Task: estimate the RPBE ΔSCF on r2SCAN+rVV10 geometries result for a surface W atom (bonded to H and 10 W, and to Si of the adsorbate; 0.1 Å above the adsorbate-free surface's top heavy atom; one of 2 alike) beside the adsorbed product of the step SiH3(NiPr2) → SiH3* + NiPr2* on bare W(110) (coverage 0.88 per nm²) (remark: its lab check passed, but had no case like this; the product may have lower forms).
Answer: binding energy of the W 4f7/2 photoemission line (zero at the Fermi level, calibrated using one measured line) 31.11 eV and binding energy offset of the tungsten 4f7/2 photoemission peak from the substrate's own peak -0.28 eV